First-principles data

Within r²SCAN+SOC, a (001)-oriented Y3Cu4Si2 surface [C2/m] (23.0 Å film) (remark: doubtful: the cells may differ in a second way, such as a distortion that only some of them made, so their differences needn't come from the stated change) is found to have a density of states within about 0.2 eV of the Fermi level of 0.441 states/eV per atom.
InN was studied in r²SCAN+rVV10, where its calculated gap between filled and empty levels equals 0.037 eV.
A neutral Ta vacancy in ScTaRuIr [F-43m] (32-atom cell, from the pure elements) was studied in PBEsol, where its formation energy equals 1.2 eV.
Ca4Bi4O8IBrCl2 [Cm] was studied in PBEsol (remark: doubtful), where its hole mass (harmonic mean over directions) equals 1.880 m_e.
Within HSE06, neutral Sc on the Mg site (site 1 of 2) in Mg3Sc4Hf [P4/mmm] (32-atom cell) is found to have a density of states within about 0.4 eV of the Fermi level of 0.747 states/eV per atom.
A Te atom occupying a Mo lattice site in MoO3-II [P21/m] (1 in 8) was studied in MVS, where its calculated widest gap near the Fermi level equals 1.663 eV and its calculated gap between filled and empty levels equals 1.663 eV. Experiment gives undoped MoO3 (Pnma) an optical gap of 3.05 eV.
a (10-11)-oriented Ag6Cu surface [R-3] (14.2 Å film) was studied in HSE06, where its calculated band gap equals 0.0 eV.
Within r2SCAN, ReMoAu10 [Imm2] is found to have a calculated band gap of 0.0 eV.